Compound; Case; Functional; Remark; Harmonic wavenumber (intensity-weighted mean) [cm-1]
amorphous SiO2 with 4.1 OH per nm²; "band of the Si-O stretch of OH bonded to Si (mixed with the motion of the slab's own bonds; the higher in wavenumber of 2 such; 4 modes per cell) at the reacting site before the step O-H* + O-MoOCl3* → (O)2MoOCl2* + HCl (earlier: MoOCl4 binds at O-H and loses Cl as HCl), 1.5 nm² cell"; rev-vdW-DF2; "such values missed their lab check in r2SCAN+rVV10; one small patch, and a learned potential made the glass"; 993